First-principles data

rock salt ZnS with Mg on 25% of the cation sites, stress-free, one quasi-random Zn36Mg12S48 cell
functional: HSE06 on r2SCAN+rVV10 geometries
remark: the same calculation in r2SCAN+rVV10 missed its lab check
relative energy with respect to the wurtzite phase: 464.0 meV per formula unit

non-crystalline In-Ga oxide of metal composition In:Ga = 1:1, O vacancy holding one H (charge -1; with two electrons trapped on metals)
functional: DFT (r2SCAN)
remark: not checked against measurements; a learned potential made the glass; with the core hole its sign may differ; some sites may ionize in a larger cell; some sites aren't minima in HSE06; some sites include a lasting rearrangement of the glass; most sites are probably less stable than at charge +1
1σ dispersion of the initial-state O 1s binding energy shift among 33 sites, averaged per site over O within 4 Å of the defect, relative to the same atoms without the defect: 0.09 eV

tantalum(III) nitride (#187), isolated 1.3 nm thick (0001) slab, 9 atomic layers, both faces Ta-terminated, with 6.7 N atoms/nm² adsorbed in an ordered layer on the top face, 300 K, current along [1-100]
functional: PBEsol on rescaled r2SCAN geometries
remark: not checked against measurements; a slightly lower magnetic state may exist
width-normalized ballistic conductance at ΔEF = -0.2 eV: 8.52 G₀/nm
width-normalized ballistic conductance at ΔEF = -0.1 eV: 8.07 G₀/nm
width-normalized ballistic conductance at ΔEF = +0.1 eV: 6.50 G₀/nm
width-normalized ballistic conductance at ΔEF = +0.2 eV: 6.15 G₀/nm

W-for-Mo substitution in amorphous Mo2C, mean over sites
functional: DFT (r2SCAN)
remark: not checked against measurements; a learned potential made the glass; sites were chosen for an easy hop of the host's atom
energy gained on bringing a Mo vacancy from far away to a neighbouring site: -0.03 eV
energy barrier for hopping into an adjacent Mo vacancy: 1.04 eV
vacancy-assisted diffusion activation energy measured from the Mo self-diffusion value (difference of migration barriers, less the binding to the vacancy): 0.21 eV

amorphous In-Ga oxide (In:Ga = 1:2), In atom (bonded to 5 O; to 6 O without the defect; 2.30 Å from the defect) at an O vacancy (charge +2; the missing O was bonded to 3 In and 1 Ga; nearest metals In at 2.3 Å, In at 2.3 Å, Ga at 2.5 Å, In at 2.9 Å and Ga at 3.6 Å)
functional: LAK on r2SCAN geometries
remark: such values missed their lab check, which had only other elements; a learned potential made the glass; includes a lasting rearrangement of the glass
¹¹⁵In quadrupolar coupling constant C_Q: 380 MHz

amorphous SiO2 slab terminated with OH at an areal density of 4.1 nm⁻², etch step (*O)3SiF + HF(g) + MeOH(g) → (*O)2SiF2 + *OH + CH3OH(g) (HF breaking the Si-O back bond, with MeOH as the proton's relay), at the Si that starts bonded to F at 1.58, O at 1.60, O at 1.61 and O at 1.63 Å, whose 1.63 Å bond breaks, 1.45 nm² cell
functional: transition-state theory on r2SCAN+rVV10
remark: this method missed its lab check on barriers; one patch of a glass that a learned potential made; one site of one small amorphous model; the reference surface relaxed to a lower form; the surface is metastable, as it has a lower form
log base 10 of the per-second reaction rate constant of the adsorbed species at 25 °C: 1.0
log base 10 of the per-second reaction rate constant of the adsorbed species at 250 °C: 5.6
log base 10 of the per-second reaction rate constant of the adsorbed species at 600 °C: 8.1

Si monovacancy near the interface between Si3N4 and Si(111), 4.6 Å into the Si from interface 1, at a site bonded to 4 Si
functional: hybrid DFT (HSE06)
remark: one site in one model; one charge is only metastable; a nearby site is lower; a lower state of another sort isn't counted; this method missed its lab check
vertical charge transition level above the Si VBM (charge +2 → +1): -0.18 eV
reorganization energy in the final charge state, q = +2 → +1: 0.15 eV
total mass-weighted displacement, +2/+1: 1.8 amu^½ Å

polar orthorhombic (Pca21) ZrO2 with Sc on 6.25% of the cation sites and Cl on 3.12% of the anion sites, stress-free, one quasi-random Zr30Sc2O62Cl2 cell, single domain, axis 1 the long one and 3 along the polarization as counted from fluorite
functional: r2SCAN+rVV10
remark: not checked against measurements
piezoelectric tensor element e33: -1.84 C m⁻²
piezoelectric tensor element e31: -1.83 C m⁻²
piezoelectric tensor element e32: -1.98 C m⁻²
piezoelectric tensor element e15: -0.31 C m⁻²
piezoelectric tensor element e24: 0.64 C m⁻²

the aqueous oxidation of the Ge-Ge bond of GeH2(GeH3)-GeH3 (a cluster model of germanium) by H2O2, 6 further explicit waters, etchant at 1 mol/L, one-step oxidation
functional: ωB97M-V/SMD//B3LYP-D4
remark: this method missed its lab check
ΔG of the reactant complex vs. separated reactants (25 °C): 23.0 kJ mol⁻¹
relative Gibbs energy of the TS referenced to separated reactants (2 Ge-O bonds formed, Ge-Ge bond broken, O-O bond broken, 25 °C): 177.7 kJ mol⁻¹
Gibbs free energy of the product complex relative to the separated reactants at 25 °C: -325.4 kJ mol⁻¹

wurtzite gallium mononitride, Li_Ga-O_N complex, charge +1, spin 1, about C1 symmetry, nucleus: O with 1 Li at 1.91 Å and 3 Ga at 1.95 to 1.98 Å, part of the defect, 3.45 Å from the atom with the most spin
functional: hybrid DFT (HSE06)
¹⁷O isotropic hyperfine coupling constant: -0.09 MHz
uniaxial hyperfine constant b of the oxygen-17 nucleus (A∥ = a + 2b): -0.44 MHz
¹⁷O CQ: 4.01 MHz
EFG asymmetry parameter η: 0.01
spin density integrated over the atom's Voronoi cell: 0.006 electrons
spin-up minus spin-down p occupation in the atom's PAW sphere: 0.006 electrons

gaseous MoCpCl(CO), name: carbonylchloro(cyclopentadienyl)molybdenum
functional: binary-encounter-Bethe (BEB) theory on G0W0 levels//ωB97X-D3(BJ)
remark: not checked against measurements
peak total electron-impact ionisation cross-section: 24.3 Å²
peak position of the electron-impact ionization cross section: 72 eV

reaction Ni(CH3CH(CH3)NCHCHNC(CH3)CH3)(iPr-dad)* → Ni(iPr-dad)* + CH3CH(CH3)NCHCHNC(CH3)CH3* on Al-terminated Ni2Al3(10-11), iPr-dad: 1,4-diisopropyl-1,4-diazabutadiene
functional: harmonic transition-state theory on RPBE//rev-vdW-DF2
remark: no saddle, as the path falls straight to the products; a reactant or product has no intact minimum
log10(k_rev/s⁻¹) at 300 °C, per site at unit coverages: -1.2

an α-In2Se3-type monolayer of AlInSe2Te (Se-Al-Te-In-Se from the bottom), relaxed from a polar start, fourfold metal below and sixfold above
functional: r2SCAN+rVV10
remark: not checked against measurements; another form is lower than the polar one
Γ-point valence band edge referenced to the upper vacuum level: -5.635 eV
conduction band minimum at Γ relative to the top vacuum level: -5.286 eV

cubic SrTiO3 (Pm-3m) with Cl on 2.08% of the O sites (1.0×10²¹ cm⁻³), periodic array of neutral dopants, at the undoped r2SCAN lattice, no spin-orbit coupling
functional: HSE06 on r2SCAN geometries
remark: this method missed its lab check; forms that distort the whole host were lower
Fermi level relative to the valence band maximum: 3.565 eV
optical effective mass of electrons m*_opt: 0.690 mₑ
ωp (unscreened): 1.45 eV

bare rutile SnO2(110), ordered monolayer of the thiol C11H24OS (R-SH → RS* + H*, R = 11-hydroxyundecyl, H* on a surface anion), 2.33 molecules per nm², 1 per cell
functional: rev-vdW-DF2
remark: not checked against measurements; sensitive to the slab's thickness
ΔE_rxn per molecule (vs uncoated surface + gas, negative if favourable): -2.83 eV
ΔE_rxn per unit area (vs uncoated surface + gas, negative if exothermic): -6.6 eV/nm²

alpha-Al2O3 (R-3c), Mn on Al's site, charge -1, spin 5/2, about C3 symmetry, nucleus: Al with 6 O at 1.85 to 1.99 Å, 3.41 Å from the atom with the most spin, mean of 3 alike
functional: DD-PBE0 on HSE06 geometries
remark: the isotropic part lacks core polarization
isotropic ²⁷Al HFCC: 1.23 MHz
axial part b of the aluminum-27 hyperfine interaction (A∥ = A_iso + 2b): 0.56 MHz

SnF4(001), reaction Sn* + 4 F* + DME(g) → Sn vacancy + SnF4(DME)(g) (DME = 1,2-dimethoxyethane) at a top Sn atom (originally bonded to 6 F), 1.65 nm² cell
functional: r2SCAN+rVV10
remark: not checked against measurements
ΔE_rxn per atom removed (overall reaction): 2.87 eV

HBr-modified Ge(100) (0.8 HBr nm⁻² added to the bare p(2×2) buckled-dimer surface), recoil ejection of Br from the surface, kick along the outward normal to the Br atom, which has 1 Br-Ge bond to the surface and is outermost, 1.28 nm² cell at 0 K, one trajectory after a recoil of 3.839 eV
functional: r2SCAN molecular dynamics
peak restoring force on Br: 1.87 eV/Å
height gained by the bromine atom at the force maximum: 0.66 Å
polar angle of the outgoing velocity as the Br comes free: 18 degrees
surface-parallel component of the Br kinetic energy at escape: 0.06 eV
kinetic energy Ek of the slab as the bromine atom comes free of the surface: 0.14 eV
maximum substrate atom displacement at the moment of Br escape: 0.47 Å

cubic gallium monophosphide, point defect Ga_P, charge 0, spin 1, about C3v symmetry, nucleus: P with 4 Ga at 2.33 to 2.36 Å, 4.0 Å from the atom with the most spin, mean of 3 alike
functional: PBEsol on HSE06 geometries
remark: the ground state is unsure; the isotropic part lacks core polarization; in a test radical the isotropic part was over 25% off the all-electron value
isotropic component of the phosphorus-31 hyperfine tensor: 6.86 MHz
³¹P anisotropic hyperfine coupling constant b (A∥ = a + 2b): 4.55 MHz

diamond (Fd-3m) with Te on 1.56% of the C sites (2.8×10²¹ cm⁻³), periodic array of neutral dopants, at the undoped r2SCAN lattice, site symmetry 3m, no spin-orbit coupling
functional: LAK on r2SCAN geometries
remark: not checked against measurements
theoretical bandgap of the undoped material: 4.748 eV

carborundum (#186), cleavage along the (0001) plane, 6H polytype, cut between atomic planes 1.89 Å apart, with Si outermost on one side and C on the other
functional: DFT (r2SCAN)
traction at a rigid opening displacement of 1.05 Å: 45.2 GPa
traction at a rigid opening displacement of 1.4 Å: 24.4 GPa
traction at a rigid opening displacement of 1.9 Å: 8.64 GPa
traction at a rigid opening displacement of 2.6 Å: 2.53 GPa
traction at a rigid opening displacement of 3.6 Å: 0.51 GPa

an N vacancy near the interface of Si3N4 on the polar faces of GaN, 1.2 Å into the amorphous Si3N4 from interface 1, the Ga face, (0001), of GaN against Si3N4
functional: DFT (r2SCAN)
remark: one site in one model; one charge is only metastable; the glass itself may hold the carrier; the same calculation in HSE06 missed its lab check
Et − Ev (+3/+2), GaN: 0.50 eV
Et − Ev (+3/+1), GaN: 0.25 eV
Et − Ev (+2/+1), GaN: -0.01 eV

a 3-layer stack of GaSe in AbbA BccB AbbA stacking, sites lettered from the bottom, anions in capitals
functional: optB86b-vdW
remark: not checked against measurements; sensitive to the choice of valence shells
areal binding energy per interlayer interface: 18.71 meV Å⁻²

hydroxylated anatase TiO2(001), with 4.7 terminal OH per nm², recoil ejection of H from the surface, kick along the outward normal to the H atom, which has 1 H-O bond to the surface and is outermost, 1.28 nm² cell at 0 K, one trajectory after a recoil of 5.955 eV
functional: r2SCAN molecular dynamics
atomic-sphere-projected spin magnetic moment of the hydrogen at 1.71 fs into the trajectory: 0.00 Bohr magnetons
atomic-sphere-projected spin magnetic moment of the hydrogen at 4.1 fs into the trajectory: 0.22 Bohr magnetons
atomic-sphere-projected spin magnetic moment of the hydrogen at 8.46 fs into the trajectory: 0.33 Bohr magnetons
atomic-sphere-projected spin magnetic moment of the hydrogen at 15.19 fs into the trajectory: 0.37 Bohr magnetons

GaF3(01-12) with an extra GaF3 formula unit, ligand transfer F* + SiCl2(CH3)2 → Cl* + SiFCl(CH3)2, which hands Cl to the added Ga atom (originally bonded to 6 F), 2.01 nm² cell
functional: transition-state theory on ωB97M-V//r2SCAN+rVV10
remark: r2SCAN+rVV10 missed its lab check on barriers; a bond has opened before the start, over an unknown barrier; a higher saddle may lie on the way; the barrier may be largely the molecule's release from another site
log10 of the kinetic constant in s⁻¹ for the adsorbed molecule passing over the barrier at 150 °C: -1.7
log10 of the kinetic constant in s⁻¹ for the adsorbed molecule passing over the barrier at 250 °C: 1.1
log10 of the kinetic constant in s⁻¹ for the adsorbed molecule passing over the barrier at 350 °C: 2.9

H loss from Ru(C6H6)(chd)* to give Ru(cyclo[CCHCHCHCHCH])(chd)*, with H left adsorbed, on Ru(0001) already covered by 2.5 adsorbed CN per nm², 1.59 nm² cell, chd: 1,3-cyclohexadiene
functional: optB88-vdW//rev-vdW-DF2
remark: the same calculation in rev-vdW-DF2 missed its lab check on clean surfaces' barriers; an adsorbate's ring lies on the surface, and has nearly left its metal
reverse barrier referenced to the products adsorbed separately: 3.49 eV

amorphous In-Ga-Zn oxide (In:Ga:Zn = 10:1:1), O atom (bonded to 4 In; 3.27 Å from the defect) at interstitial H (charge -1; as a hydroxyl; nearest metals Ga at 2.7 Å, Zn at 2.7 Å, In at 2.8 Å, In at 3.0 Å and In at 3.2 Å)
functional: HSE06 on r2SCAN geometries
remark: such values missed their lab check; a learned potential made the glass; it may ionize in a larger cell; metals trap two of the electrons, and in HSE06 such forms are almost never as stable as charge +1; includes a lasting rearrangement of the glass
¹⁷O quadrupolar coupling constant C_Q: 2.67 MHz

non-polar Pbcn phase of HfO2, clamped to the polar phase's (101) plane at +3% biaxial strain, in its own lowest orientation
functional: DFT (r2SCAN)
remark: not checked against measurements
smallest pseudocubic lattice constant: 4.926 Å
intermediate pseudo-cubic cell parameter: 5.181 Å
longest pseudocubic lattice parameter: 5.711 Å

Si- and Ti-codoped o-ZrO2 (Pca2₁), Si at 3.12% and Ti at 3.12% of the cation sublattice, stress-free, one quasi-random Zr30SiTiO64 cell
functional: DFT (r2SCAN)
remark: the polar phase is strongly distorted; linear only in small fields
one third of the trace of the static dielectric tensor at fixed strain: 39.9
static dielectric tensor component ε11 at fixed strain, with 1 along the long axis a: 20.2
b-axis static k value at fixed strain: 36.7
clamped static relative permittivity along the polar axis c: 62.9

GaAs (F-43m), As on Ga's site at the Ga core of the perfect 60° dislocation, Burgers vector 1/2⟨110⟩, line along ⟨110⟩, glide plane (111), core structure: glide set, with a 5/7 ring and a single period, one defect per 16.0 Å of line
functional: DFT (r2SCAN)
remark: this method missed its lab check in Si
defect–dislocation binding energy at EF = EV + 0.16 eV, positive for attraction: 1.94 eV
defect–dislocation binding energy at EF = EV + 0.72 eV, positive for attraction: 2.44 eV

HfO2/SiO2 (IL)/Si(001), O atom (bonded to 1 Si at 1.61 Å and 2 Hf at 2.15 to 2.32 Å; 3.3 Å from the defect's centre; 0.4 Å into the amorphous HfO2 from the SiO2/HfO2 interface nearest the channel's lower face) at Si on Hf's site (charge 0; 1.9 Å into the amorphous HfO2 from the SiO2/HfO2 interface nearest the channel's lower face) in a stack
functional: HSE06 ΔSCF
remark: atoms' shifts narrowly missed their lab check; one small model of the interface; includes a wider rearrangement of the stack; includes this model's interface dipole
ΔBE of O 1s (reference: mean line inside the a-SiO2 on top of the channel, defect absent): -0.96 eV

antipolar orthorhombic (Pbca) HfO2 with Ti on 12.5% of the cation sites, clamped to the polar phase's (111) plane at 0% biaxial strain, in its own lowest orientation, one quasi-random Hf28Ti4O64 cell
functional: DFT-PBEsol
remark: not checked against measurements
energy above the polar Pca2_1 film: -11.8 meV per formula unit